| Formula | System | Theory | Remark | Result |
|---|---|---|---|---|
| HfO2 (amorphous, 6.7 surface OH per nm²) | Cl atom (bonded to Si, and to Hf of the surface) of intact adsorbed SiMe3Cl, adsorbate coverage of 0.84 per nm² | HSE06 ΔSCF on r2SCAN+rVV10 geometries | not checked against measurements; one small patch, and a learned potential made the glass | ΔBE(Cl 2p3/2) relative to gas-phase (CH3)3SiCl (Cl bonded to Si) -0.65 eV |
| clean α-Al2O3(0001) surface | Cl atom (in Cl5Si2; bonded to Si, and to Al of the surface; Cl-Si 2.20 Å, Cl-surface Al 2.51 Å; one of 2 alike) of reacted Si2Cl6 (split into Cl5Si2 (on Al and O) and Cl (on Al)), adsorbate coverage of 0.73 per nm² | HSE06 ΔSCF on r2SCAN+rVV10 geometries | not checked against measurements; other products may be lower | Cl 2p3/2 core-electron binding energy shift (ΔCEBE) relative to Cl bound to Si in an isolated Si2Cl6 molecule -2.14 eV |